Simulation summary

- ordered Si0.5Ge0.5O2 (space group Cmmm): rigid-ion Morse (force field) volume per atom 8.9 Å^3/atom
- tetragonal Be12Ti, ε_biax = +2.25% in the (100) plane, all other strains zero: PBE (remark: doubtful) strain energy per atom 8.903 meV per atom
- YGaN2 (space group R-3m): r2SCAN+rVV10 (remark: doubtful: it includes the strain energy of another functional's geometry) enthalpy of formation -1.07 eV/atom
- CdZnS2 (space group P3m1), +4.5% biaxial strain in the (11-20) plane: LDA effective mass of electrons 0.13 m₀
- HfNTi (space group Cmmm), uniaxial [010] strain of +2.4%, laterally clamped: rev-vdW-DF2 density of states N(E) averaged over approximately E_F ± 0.2 eV 0.472 states/eV per atom
- AgCsO (space group I4/mmm), with the lattice vectors of RbAgO: PBE ⟨d_NN⟩ 2.357 Å, average distance from the Cs site to its 4 nearest neighbors 2.965 Å
- HfN2Nb (space group P4/mmm): PET-OMAD-S (machine-learned potential) enthalpy of formation -1.56 eV/atom
- Ge2MgSnTe5 (space group P3m1): rev-vdW-DF2 enthalpy of formation -0.24 eV/atom
- BaBiCdF (space group P4/nmm), ε_[001] = +1%, uniaxial: LDA (remark: doubtful: the gap is so narrow that the bands may be crossed or inverted) calculated E_g^dir 0.115 eV
- CSTiZn (space group R3m): PBE C33 101.3 GPa, C44 17.66 GPa, harmonic mean of the directional hole effective masses 1.040 m₀
- C2HfSi (space group P63mc): PBE lowest zone-centre optic mode frequency (negative when imaginary) 45.49 cm^-1
- ordered In0.5Ga0.5Sb (space group Pm): PBEsol energy relative to the Cm ordering with 58% unlike pairs 5.054 meV per atom
- Ba2FeO6Ta (space group P4/mmm): r2SCAN density of states N(E) averaged over approximately E_F ± 0.2 eV 0.140 states/eV per atom, degree of spin polarisation around E_F -58.50 %, largest on-site spin moment 3.939 μ_B
- AgAs2 (space group I4/mcm): MACE-MPA-0 (machine-learned potential) volume per atom 19.8 Å^3/atom
- KLaHfTiO6 (space group Pmm2): PBEsol d_max from O to its first coordination shell 2.126 Å
- Ge3Si3N8 (space group P-6), -2% uniaxial strain along [11-20]: HSE06@PBE calculated energy band gap 4.83 eV